RbSc2B2O2 (P-3m1)
functional: r2SCAN
ρ_calc: 4.28 g/cm³
energy relative to competing phases: 175 meV atom⁻¹
cohesive energy per atom: 5.77 eV per atom
DOS at EF: 0.17 per eV per atom

Ca8Cu2O9 (C2/m)
functional: r2SCAN
ρ_calc: 3.78 g/cm³
energy relative to competing phases: 53 meV atom⁻¹
cohesive energy per atom: 5.37 eV per atom

Ca4Rh7As6 (Im-3m)
functional: r2SCAN
ρ_calc: 7.61 g/cm³
energy relative to competing phases: 9 meV atom⁻¹
cohesive energy per atom: 4.66 eV per atom
DOS at EF: 0.38 per eV per atom

RbKSn2O3 (R-3m)
functional: r2SCAN+rVV10
ρ_calc: 4.48 g/cm³
energy relative to competing phases: 10 meV atom⁻¹
cohesive energy per atom: 4.08 eV per atom

K3Ge13Si4 (Fd-3m)
functional: r2SCAN
ρ_calc: 4.21 g/cm³
energy relative to competing phases: 35 meV atom⁻¹
cohesive energy per atom: 3.63 eV per atom
DOS at EF: 0.32 per eV per atom

GdSc15O24 (Pm)
functional: r2SCAN
ρ_calc: 4.42 g/cm³
energy relative to competing phases: 99 meV atom⁻¹
cohesive energy per atom: 7.07 eV per atom

KNaLiTlF6 (P2_1)
functional: r2SCAN
ρ_calc: 4.35 g/cm³
energy relative to competing phases: 50 meV atom⁻¹
cohesive energy per atom: 3.72 eV per atom

In8Al4SbAs11 (P1)
functional: r2SCAN+rVV10
ρ_calc: 5.13 g/cm³
cohesive energy per atom: 3.44 eV per atom

BiP9 (P21/m)
functional: r2SCAN
ρ_calc: 3.25 g/cm³
cohesive energy per atom: 3.29 eV per atom

Mg24Pt16Zn9 (R3m)
functional: r2SCAN
ρ_calc: 8.53 g/cm³
energy relative to competing phases: 28 meV atom⁻¹
cohesive energy per atom: 3.64 eV per atom

wulfenite (PbMoO4) (I41/a)
functional: r2SCAN
ρ_calc: 6.79 g/cm³
energy relative to competing phases: -87 meV atom⁻¹
cohesive energy per atom: 5.28 eV per atom
experiment: density 6.92 g/cm³ (293 K)

AgCd2AlS4 (I-42m)
functional: r2SCAN
ρ_calc: 4.35 g/cm³
energy relative to competing phases: 0 meV atom⁻¹
cohesive energy per atom: 3.41 eV per atom

MgZnBe2Te4 (P21)
functional: r2SCAN
ρ_calc: 4.82 g/cm³
energy relative to competing phases: 30 meV atom⁻¹
cohesive energy per atom: 3.09 eV per atom

LaAlTe (Cmcm)
functional: r2SCAN+rVV10
ρ_calc: 5.67 g/cm³
energy relative to competing phases: 158 meV atom⁻¹
cohesive energy per atom: 4.59 eV per atom
DOS at EF: 0.34 per eV per atom

AcAl2 (Fd-3m)
functional: r2SCAN
ρ_calc: 6.39 g/cm³
energy relative to competing phases: 70 meV atom⁻¹
cohesive energy per atom: 3.97 eV per atom
DOS at EF: 0.54 per eV per atom

CeThO4 (P6_3mc)
functional: r2SCAN+rVV10
ρ_calc: 8.67 g/cm³
energy relative to competing phases: 55 meV atom⁻¹
cohesive energy per atom: 7.64 eV per atom